Computed values

Formula	Space group	System	Theory	Result
monoclinic CrWRh10	Cm	in the CrWCo10 lattice	HSE06	DOS within ~0.4 eV of E_F 0.554 states/eV per atom
monoclinic Ni2GaSnAl	Cm	-	HISS	DOS within ~0.4 eV of E_F 0.170 states/eV per atom
tetragonal MgZrRuRh	P-42m	-	AM05	DOS within ~0.4 eV of E_F 0.541 states/eV per atom
orthorhombic SrPdFeAs2	F222	uniaxial [001] strain of +2.4%, laterally clamped	LDA	DOS within ~0.4 eV of E_F 0.623 states/eV per atom; largest on-site spin moment 2.106 μ_B